[HSEsol] chalcopyrite CuGaS2 (space group I-42d): calculated Eg = 2.2 eV [lab value: band gap 2.38 eV (chalcopyrite, 298 K)]
[evGW@r2SCAN] Rb4LiH5 (space group R-3m): calculated Eg = 6.0 eV